Simulation summary

Calculations on ErFeC (103) in P42/mmc with r2SCAN yield a work function φ of 3.39 eV.
Calculations on WFe4B2P (101) in I4/mcm with r2SCAN yield a work function φ of 4.58 eV.
With r2SCAN, we obtain for CsTi3Bi3 (011) in Immm a work function φ of 3.75 eV.
Calculations on the (110) surface of Ni9Sn in P4/m with r2SCAN yield a work function φ of 4.50 eV.
Calculations on MnRhGa (11-20) in P3m1 with r2SCAN yield a work function φ of 4.55 eV.
Calculations on FeNi2Ge3 (031) in Pnma with PBEsol yield a work function φ of 4.55 eV.
With r2SCAN, we obtain for MnCoAl2 (102) in P4/mmm a work function φ of 4.74 eV.
With r2SCAN, we obtain for Ta9Ir2Cu (10-14) in P-3c1 a work function φ of 4.07 eV.
With r2SCAN, we obtain for Co2TiSi (331) in Fm-3m a work function φ of 3.88 eV.
Calculations on VRh (110) in I41/amd with r2SCAN yield a work function φ of 3.92 eV.
With r2SCAN, we obtain for the (211) surface of ErFe4Si2 in Pnnm a work function φ of 4.06 eV.
Calculations on the (10-12) surface of Nb4GaC3 in P63/mmc with r2SCAN yield a work function φ of 3.50 eV.
Calculations on NbCr2C2 (01-15) in R-3m with r2SCAN yield a work function φ of 4.10 eV.
With r2SCAN, we obtain for ThMnCoSn2 (101) in P4/nmm a work function φ of 3.31 eV.
With r2SCAN, we obtain for TiCr3Al2 (10-14) in P-3m1 a work function φ of 4.17 eV.
With r2SCAN, we obtain for half-Heusler MnNiAs (110) a work function φ of 4.44 eV.
With PBEsol, we obtain for Ca6CoPd8Si3 (130) in C2/m (no spin) a work function φ of 2.75 eV.
With r2SCAN, we obtain for WIr (100) in Pnma a work function φ of 4.74 eV.
With r2SCAN, we obtain for the (101) surface of CoNiB in Fmmm a work function φ of 4.72 eV.
With r2SCAN, we obtain for FrRbKAs (100) in F-43m a work function φ of 1.66 eV.
Calculations on VCo3Pd2 (31-2) in C2/m with r2SCAN yield a work function φ of 4.68 eV.
Calculations on the (112) surface of Mn2FeGe in I-4m2 with r2SCAN yield a work function φ of 4.52 eV.
With r2SCAN, we obtain for Ta2OsC (10-12) in P63/mmc a work function φ of 4.05 eV.
Calculations on ScNi4Si2 (201) in P42/mnm (no spin) with r2SCAN yield a work function φ of 4.42 eV.